r2SCAN+rVV10//rev-vdW-DF2 run on chd adsorbed on Ir(111) precovered with 1.9 (EtCp) per nm², 1.61 nm² cell, chd: 1,3-cyclohexadiene (remark: the same calculation in rev-vdW-DF2 missed its lab check on clean surfaces) finished: binding energy to the surface (negative if bound) = -2.49 eV